{"formula": "atomic O overlayer on the N-Ti co-terminated (100) face of TiN", "case": "1.07 nm² surface supercell", "xc": "optB88-vdW//rev-vdW-DF2", "remark": "not checked against measurements; the surface itself rearranges; may be far too high, as forms that rebuild the surface were set aside", "E_f per adsorbate at 11.2 nm⁻² (average, referenced to O2(g)) [eV]": -2.08}
{"formula": "amorphous indium gallium zinc oxide with an atomic ratio of In:Ga:Zn = 4:2:3", "case": "O atom (bonded to 1 In and 2 Zn; 3.44 Å from the defect) at interstitial H (charge -1; as H on metal; nearest metals Ga at 1.8 Å, In at 1.8 Å, Zn at 2.5 Å, In at 2.8 Å and Ga at 2.8 Å)", "xc": "LAK on r2SCAN geometries", "remark": "such values missed their lab check; a learned potential made the glass; usually not the lowest form at this charge", "¹⁷O quadrupole coupling C_Q (eQV_zz/h) [MHz]": 4.18}
{"formula": "isolated neutral Si–Ga atom pair", "case": "lowest state found, V(r)/(Z_1Z_2e²/4πε_0r)", "xc": "scalar-relativistic r2SCAN", "remark": "not checked against measurements", "screening function φ(0.5 Å)": 0.0683, "screening function φ(0.6 Å)": 0.0477, "screening function φ(0.7 Å)": 0.0317, "screening function φ(0.8 Å)": 0.0212, "screening function φ(0.9 Å)": 0.0145, "screening function φ(1 Å)": 0.0103}
{"formula": "addition MoOCl4(g) + BH3(g) → MoH(BH2O)Cl4(g)", "xc": "transition-state theory with Eckart tunneling on ωB97M-V//ωB97X-D3(BJ)", "remark": "not checked against measurements; one step's saddle wasn't found in DFT; may be far slower at low pressure", "log10 of the per-collision reaction probability at 100 °C in the high-pressure limit": -5.9, "log10 of the per-collision reaction probability at 200 °C in the high-pressure limit": -5.4, "log10 of the per-collision reaction probability at 300 °C in the high-pressure limit": -5.2, "log10 of the per-collision reaction probability at 400 °C in the high-pressure limit": -4.9}
{"formula": "dimerized Si(100) (2×1) fully covered by NH2/H pairs, one per dimer, with the NH2 groups in line along one side of the row", "case": "Cl atom (bonded to Si; accepting an H bond from N) of intact adsorbed SiHCl3, adsorbed at an areal density of 0.85/nm²", "xc": "PBEsol ΔSCF on r2SCAN+rVV10 geometries", "remark": "its lab check passed, but had no case like this", "Cl 2p3/2 XPS binding energy referred to the vacuum level of the surface before adsorption and calibrated to a single measured peak [eV]": 202.86}
{"formula": "the reaction Rh(CH2CHCH2)(CO)* → Rh(CH2CHCH2)* + CO* on Rh(111)", "xc": "optB88-vdW//rev-vdW-DF2", "remark": "the same calculation in rev-vdW-DF2 missed its lab check; an earlier saddle may be higher", "activation energy from the adsorbed reactant [eV]": 0.20}
{"formula": "amorphous Ta2O5 surface bearing 4.7 OH groups per nm²", "case": "MoO2Cl2 adsorbed on a full inhibitor layer of trimethoxy(propyl)silane (bound by Si(nPr)(OMe)3 + H* → SiC5H13O2* + CH4O; 1.6 per nm²), less one molecule per cell,, 1.27 nm² surface unit cell", "xc": "rev-vdW-DF2//r2SCAN+rVV10", "remark": "not checked against measurements; one patch of a glass that a learned potential made; the slab has a lower form", "adsorption energy of the intact molecule, negative when bound [eV]": -0.98}
{"formula": "amorphous In-Zn oxide (In:Zn = 5:1)", "case": "Zn atom (bonded to 4 O; 3.54 Å from the defect) at interstitial H (charge +1; as a hydroxyl; nearest metals Zn at 2.6 Å, In at 2.7 Å, Zn at 2.8 Å, In at 2.9 Å and In at 3.2 Å)", "xc": "r²SCAN", "remark": "not checked against measurements; a learned potential made the glass; without the cell's charged background, about 0.2 eV higher per unit of positive charge; with the core hole its sign may differ", "Zn 1s binding energy shift in the initial-state approximation, relative to the Zn mean in the pristine film [eV]": -0.06, "Zn 1s BE shift (initial state only, same atom, defective minus pristine) [eV]": 0.02}